Calculations on HF on Rh(111) with r2SCAN+rVV10//rev-vdW-DF2 (remark: the same calculation in rev-vdW-DF2 missed its lab check on binding energies; the slab's lower magnetic state isn't used) yield a Gibbs free energy change on adsorption (harmonic) at 200 °C and 10 Pa of 0.63 eV, a Gibbs free energy change on adsorption (harmonic) at 300 °C and 10 Pa of 0.81 eV and a Gibbs free energy change on adsorption (harmonic) at 400 °C and 10 Pa of 0.98 eV. Calculations on adsorbed SiH3I on Si-terminated Mo3Si(110) with rev-vdW-DF2 (remark: this method missed its lab check on binding energies; some starts fell apart, so it may be short-lived) yield a Gibbs free energy change on adsorption (harmonic) at 200 °C and 10 Pa of -0.44 eV, a Gibbs free energy change on adsorption (harmonic) at 300 °C and 10 Pa of -0.18 eV and a Gibbs free energy change on adsorption (harmonic) at 400 °C and 10 Pa of 0.08 eV. With optB88-vdW//rev-vdW-DF2, we obtain for adsorbed Al(CH3)F2 on Al-terminated Al3Ti(110) (remark: the same calculation in rev-vdW-DF2 missed its lab check on binding energies) a Gibbs free energy change on adsorption (harmonic) at 200 °C and 10 Pa of -0.56 eV, a Gibbs free energy change on adsorption (harmonic) at 300 °C and 10 Pa of -0.30 eV and a Gibbs free energy change on adsorption (harmonic) at 400 °C and 10 Pa of -0.04 eV. With r2SCAN+rVV10//rev-vdW-DF2, we obtain for SiH3I adsorbed on Si-terminated IrSi(011) (axes b < a < c) (remark: the same calculation in rev-vdW-DF2 missed its lab check on binding energies; some starts fell apart, so it may be short-lived) a Gibbs free energy change on adsorption (harmonic) at 200 °C and 10 Pa of 0.49 eV, a Gibbs free energy change on adsorption (harmonic) at 300 °C and 10 Pa of 0.72 eV and a Gibbs free energy change on adsorption (harmonic) at 400 °C and 10 Pa of 0.95 eV. With rev-vdW-DF2, we obtain for surface-bound MoF5 on (10-11)-oriented hexagonal MoSi2 with silicon termination (remark: this method missed its lab check on binding energies; the surface itself rearranges) a Gibbs free energy change on adsorption (harmonic) at 200 °C and 10 Pa of -0.83 eV, a Gibbs free energy change on adsorption (harmonic) at 300 °C and 10 Pa of -0.53 eV and a Gibbs free energy change on adsorption (harmonic) at 400 °C and 10 Pa of -0.23 eV. Calculations on NiCp(NO) adsorbed on Ni/Si-terminated NiSi(111) with optB88-vdW//rev-vdW-DF2 (remark: the same calculation in rev-vdW-DF2 missed its lab check on binding energies) yield a Gibbs free energy change on adsorption (harmonic) at 200 °C and 10 Pa of -1.52 eV, a Gibbs free energy change on adsorption (harmonic) at 300 °C and 10 Pa of -1.25 eV and a Gibbs free energy change on adsorption (harmonic) at 400 °C and 10 Pa of -0.98 eV. Calculations on Al(Me-amd)Cl2* on mixed Al/Co-terminated CoAl(110) (Me-amd: N,N'-dimethylacetamidinate) with r2SCAN+rVV10//rev-vdW-DF2 (remark: the same calculation in rev-vdW-DF2 missed its lab check on binding energies; the slab's lower magnetic state isn't used) yield a Gibbs free energy change on adsorption (harmonic) at 200 °C and 10 Pa of -0.73 eV, a Gibbs free energy change on adsorption (harmonic) at 300 °C and 10 Pa of -0.39 eV and a Gibbs free energy change on adsorption (harmonic) at 400 °C and 10 Pa of -0.05 eV. Calculations on HCHO on Mo(321) with optB88-vdW//rev-vdW-DF2 (remark: the same calculation in rev-vdW-DF2 missed its lab check on binding energies) yield a Gibbs free energy change on adsorption (harmonic) at 200 °C and 10 Pa of -1.19 eV, a Gibbs free energy change on adsorption (harmonic) at 300 °C and 10 Pa of -0.93 eV and a Gibbs free energy change on adsorption (harmonic) at 400 °C and 10 Pa of -0.67 eV. Calculations on SiH4 on the Co/Si-terminated (100) surface of CoSi with RPBE//rev-vdW-DF2 (remark: the same calculation in rev-vdW-DF2 missed its lab check on binding energies) yield a Gibbs free energy change on adsorption (harmonic) at 200 °C and 10 Pa of 0.61 eV, a Gibbs free energy change on adsorption (harmonic) at 300 °C and 10 Pa of 0.85 eV and a Gibbs free energy change on adsorption (harmonic) at 400 °C and 10 Pa of 1.08 eV. Calculations on Al(CH3)2Cp adsorbed on Al-terminated Al3Ta(110) with optB88-vdW//rev-vdW-DF2 (remark: the same calculation in rev-vdW-DF2 missed its lab check on binding energies; some starts fell apart, so it may be short-lived) yield a Gibbs free energy change on adsorption (harmonic) at 200 °C and 10 Pa of 0.04 eV, a Gibbs free energy change on adsorption (harmonic) at 300 °C and 10 Pa of 0.35 eV and a Gibbs free energy change on adsorption (harmonic) at 400 °C and 10 Pa of 0.65 eV. With r2SCAN+rVV10//rev-vdW-DF2, we obtain for NH3 on the Al/Sc-terminated (111) surface of Al3Sc (remark: the same calculation in rev-vdW-DF2 missed its lab check on binding energies) a Gibbs free energy change on adsorption (harmonic) at 200 °C and 10 Pa of -0.02 eV, a Gibbs free energy change on adsorption (harmonic) at 300 °C and 10 Pa of 0.19 eV and a Gibbs free energy change on adsorption (harmonic) at 400 °C and 10 Pa of 0.40 eV. With RPBE//rev-vdW-DF2, we obtain for Cl atom adsorbed on the Al-terminated RuAl(100) surface (remark: the same calculation in rev-vdW-DF2 missed its lab check on binding energies) a Gibbs free energy change on adsorption (harmonic) at 200 °C and 10 Pa of -2.96 eV, a Gibbs free energy change on adsorption (harmonic) at 300 °C and 10 Pa of -2.76 eV and a Gibbs free energy change on adsorption (harmonic) at 400 °C and 10 Pa of -2.57 eV. With optB88-vdW//rev-vdW-DF2, we obtain for RuCl3 on Ru(0001) (remark: the same calculation in rev-vdW-DF2 missed its lab check on binding energies; some starts fell apart, so it may be short-lived) a Gibbs free energy change on adsorption (harmonic) at 200 °C and 10 Pa of -3.74 eV, a Gibbs free energy change on adsorption (harmonic) at 300 °C and 10 Pa of -3.46 eV and a Gibbs free energy change on adsorption (harmonic) at 400 °C and 10 Pa of -3.18 eV. Calculations on HCOOH on W(110) with RPBE//rev-vdW-DF2 (remark: the same calculation in rev-vdW-DF2 missed its lab check on binding energies) yield a Gibbs free energy change on adsorption (harmonic) at 200 °C and 10 Pa of 0.56 eV, a Gibbs free energy change on adsorption (harmonic) at 300 °C and 10 Pa of 0.84 eV and a Gibbs free energy change on adsorption (harmonic) at 400 °C and 10 Pa of 1.11 eV. Calculations on BI3 on Cu(111) with optB88-vdW//rev-vdW-DF2 (remark: the same calculation in rev-vdW-DF2 missed its lab check on binding energies; some starts fell apart, so it may be short-lived) yield a Gibbs free energy change on adsorption (harmonic) at 200 °C and 10 Pa of -0.59 eV, a Gibbs free energy change on adsorption (harmonic) at 300 °C and 10 Pa of -0.34 eV and a Gibbs free energy change on adsorption (harmonic) at 400 °C and 10 Pa of -0.09 eV. Calculations on NiCp(NO) adsorbed on Si-terminated NiSi2(111) with r2SCAN+rVV10//rev-vdW-DF2 (remark: the same calculation in rev-vdW-DF2 missed its lab check on binding energies) yield a Gibbs free energy change on adsorption (harmonic) at 200 °C and 10 Pa of -0.53 eV, a Gibbs free energy change on adsorption (harmonic) at 300 °C and 10 Pa of -0.25 eV and a Gibbs free energy change on adsorption (harmonic) at 400 °C and 10 Pa of 0.01 eV. Calculations on cyclo[CH2CH2CH2CH2CH2CH2] adsorbed on Al-terminated γ-TiAl(110) with rev-vdW-DF2 (remark: this method missed its lab check on binding energies) yield a Gibbs free energy change on adsorption (harmonic) at 200 °C and 10 Pa of 0.70 eV, a Gibbs free energy change on adsorption (harmonic) at 300 °C and 10 Pa of 0.91 eV and a Gibbs free energy change on adsorption (harmonic) at 400 °C and 10 Pa of 1.12 eV. With rev-vdW-DF2, we obtain for adsorbed SiH2Cl2 on Si-terminated NbSi2(10-12) (remark: this method missed its lab check on binding energies; some starts fell apart, so it may be short-lived) a Gibbs free energy change on adsorption (harmonic) at 200 °C and 10 Pa of 0.30 eV, a Gibbs free energy change on adsorption (harmonic) at 300 °C and 10 Pa of 0.55 eV and a Gibbs free energy change on adsorption (harmonic) at 400 °C and 10 Pa of 0.81 eV. Calculations on C6H6 on Ir(211) with rev-vdW-DF2 (remark: this method missed its lab check on binding energies) yield a Gibbs free energy change on adsorption (harmonic) at 200 °C and 10 Pa of -1.36 eV, a Gibbs free energy change on adsorption (harmonic) at 300 °C and 10 Pa of -1.08 eV and a Gibbs free energy change on adsorption (harmonic) at 400 °C and 10 Pa of -0.82 eV. Calculations on Al(CH3)2Cp adsorbed on Al/Ir-terminated IrAl(110) with RPBE//rev-vdW-DF2 (remark: the same calculation in rev-vdW-DF2 missed its lab check on binding energies) yield a Gibbs free energy change on adsorption (harmonic) at 200 °C and 10 Pa of 0.47 eV, a Gibbs free energy change on adsorption (harmonic) at 300 °C and 10 Pa of 0.81 eV and a Gibbs free energy change on adsorption (harmonic) at 400 °C and 10 Pa of 1.15 eV. Calculations on SiI3OCH(CH3)2 adsorbed on Si/Ti-terminated C54-TiSi2(131) (axes a < b < c) with RPBE//rev-vdW-DF2 (remark: the same calculation in rev-vdW-DF2 missed its lab check on binding energies; an adsorbate has partly split; some starts fell apart, so it may be short-lived) yield a Gibbs free energy change on adsorption (harmonic) at 200 °C and 10 Pa of 0.56 eV, a Gibbs free energy change on adsorption (harmonic) at 300 °C and 10 Pa of 0.85 eV and a Gibbs free energy change on adsorption (harmonic) at 400 °C and 10 Pa of 1.14 eV. With RPBE//rev-vdW-DF2, we obtain for AlH3(N(CH3)3) adsorbed on Al-terminated θ-CuAl2(001) (remark: the same calculation in rev-vdW-DF2 missed its lab check on binding energies) a Gibbs free energy change on adsorption (harmonic) at 200 °C and 10 Pa of 0.33 eV, a Gibbs free energy change on adsorption (harmonic) at 300 °C and 10 Pa of 0.60 eV and a Gibbs free energy change on adsorption (harmonic) at 400 °C and 10 Pa of 0.88 eV. Calculations on adsorbed SiBr2Cl2 on Si-terminated TaSi2(10-12) with optB88-vdW//rev-vdW-DF2 (remark: the same calculation in rev-vdW-DF2 missed its lab check on binding energies) yield a Gibbs free energy change on adsorption (harmonic) at 200 °C and 10 Pa of 0.71 eV, a Gibbs free energy change on adsorption (harmonic) at 300 °C and 10 Pa of 0.97 eV and a Gibbs free energy change on adsorption (harmonic) at 400 °C and 10 Pa of 1.22 eV. Calculations on CpH adsorbed on Mo/N-terminated β-Mo2N(001) with rev-vdW-DF2 (remark: this method missed its lab check on binding energies) yield a Gibbs free energy change on adsorption (harmonic) at 200 °C and 10 Pa of -1.34 eV, a Gibbs free energy change on adsorption (harmonic) at 300 °C and 10 Pa of -1.05 eV and a Gibbs free energy change on adsorption (harmonic) at 400 °C and 10 Pa of -0.76 eV.